trigonal AuPdSn2 (space group P-3m1), (11-20) face, t_film = 4.2 Å
functional: PBE
nearest-neighbor distance averaged over all atoms: 2.728 Å
film thickness (nucleus to nucleus): 2.954 Å
shortest nearest-neighbor distance: 2.706 Å

rhombohedral In2SSi (space group R3m), (11-20) face, t_film = 6.4 Å
functional: LDA
nearest-neighbor distance averaged over all atoms: 2.543 Å
film thickness (nucleus to nucleus): 5.156 Å
shortest nearest-neighbor distance: 2.514 Å

orthorhombic AsPRu2 (space group Pmc21), (010) face, t_film = 6.5 Å
functional: PBE
nearest-neighbor distance averaged over all atoms: 2.257 Å
film thickness (nucleus to nucleus): 5.203 Å
shortest nearest-neighbor distance: 2.178 Å

monoclinic BiNa2O4Sb (space group C2), (100) face, t_film = 11.8 Å
functional: PBE
nearest-neighbor distance averaged over all atoms: 2.124 Å
film thickness (nucleus to nucleus): 10.84 Å
shortest nearest-neighbor distance: 1.985 Å

tetragonal Ge2Ni2Y (space group I4/mmm), (100) face, t_film = 8.1 Å
functional: PBE
nearest-neighbor distance averaged over all atoms: 2.456 Å
film thickness (nucleus to nucleus): 6.662 Å
shortest nearest-neighbor distance: 2.321 Å

CsCl-type TaW, (110) face, t_film = 9.2 Å
functional: PBE
nearest-neighbor distance averaged over all atoms: 2.753 Å
film thickness (nucleus to nucleus): 6.793 Å
shortest nearest-neighbor distance: 2.745 Å

orthorhombic BaFe2OS2 (space group Pmmn), (100) face, t_film = 7.7 Å
functional: PBEsol
nearest-neighbor distance averaged over all atoms: 2.073 Å
film thickness (nucleus to nucleus): 5.617 Å
shortest nearest-neighbor distance: 1.798 Å

InPbTe2, (110) film, about 13 Å thick ({100} on the underlying cubic axes), with Sr for the outermost Pb
functional: PBEsol
nearest-neighbor distance averaged over all atoms: 3.087 Å
distance between the outermost atomic planes: 9.964 Å
substituent–host NN distance in the slab: 3.155 Å